r²SCAN run on a-InZnO (In:Zn = 2:1), O atom (bonded to 4 In; to 3 In without the defect; 2.63 Å from the defect) at an O vacancy holding two H (charge +2; as one H on metal and a hydroxyl; the missing O was bonded to 3 In and 1 Zn; nearest metals In at 2.1 Å, In at 2.1 Å, In at 2.6 Å, Zn at 2.9 Å and In at 3.2 Å) (remark: such values missed their lab check; a learned potential made the glass) finished: C_Q(¹⁷O) = 3.70 MHz, electric-field-gradient (EFG) asymmetry η = 0.67